Calculated properties

Compound  Symmetry  Case  Functional  Result
La6InSn2  P-62m  -  PBEsol  atomic volume 32 A^3/atom
BaMgCu  P4/nmm  on the lattice of BaMgAu  r2SCAN  density of states within about 0.2 eV of the Fermi energy 0.767 states/eV per atom
ZrPtPb  F-43m  -  AM05  bulk modulus K 130 GPa
HfTe3  P4/nmm  -  PBEsol  E_form -0.3 eV/atom
B2Al5P7  R3m  -  PBEsol  E_form -0.3 eV/atom
Al3Ga3P2As4  P3m1  -  r2SCAN  atomic volume 22 A^3/atom
Mn5Pt  P-62m  -  SevenNet-l3i5 (machine-learned potential)  E_form -0.1 eV/atom
ScLiAlSn  Pmmm  on the lattice of ScAgAlSn  HSE06  calculated VBM–CBM gap 0.0 eV